First-principles data

CuScS2 (P3m1) by r2SCAN => dω/dP of the highest-frequency phonon 6.1 cm-1/GPa, mode Grüneisen parameter γ of the highest optical phonon 1.51, lowest mode Grüneisen parameter γi, excluding modes below 50 cm-1 1.26, K0 91 GPa
NiGdSb (F-43m), absolute temperature 300 K by r2SCAN => κph 6.8 W/m·K, lattice thermal conductivity without isotope scattering 7.0 W/m·K, lattice contribution to the thermal conductivity with 100 nm grains 5.0 W/m·K, thermal diffusivity due to phonons 3.7 mm²/s, CV/V 1.85 MJ/(m³ K), anharmonic linewidth/frequency (heat-capacity-weighted, %) 1.2
ZnP4 (zinc tetraphosphide) (P4_12_12), n-type conduction by HSE06 with spin–orbit coupling => thermopower at room temperature for a doping level of 1e+18 cm⁻³ -611 uV/K, thermopower at room temperature for a doping level of 1e+19 cm⁻³ -413 uV/K, thermopower at room temperature for a doping level of 1e+20 cm⁻³ -223 uV/K, thermopower at room temperature for a doping level of 1e+21 cm⁻³ -79 uV/K
NiNaIO6 (P312), absolute temperature 600 K by r2SCAN => median MFP of heat-carrying phonons 17 nm, median speed of heat-carrying phonons 3.5 km s⁻¹, median lifetime of the phonons responsible for heat conduction 4.9 ps